DFT results

Compound, Space group, Method, Electron density of states mass [m_e], Effective density of conduction states at 300 K [per cm³], Distance to the next conduction band of its spin [eV], Distance to the conduction bottom of the other spin [eV], Hole mass [m_e], Hole density of states mass [m_e]
Mn2ZnBa6Cl6F12, "P-3, no. 147", r²SCAN+U, 0.60, 1.2e+19, 1.42, 0.09, 23, 13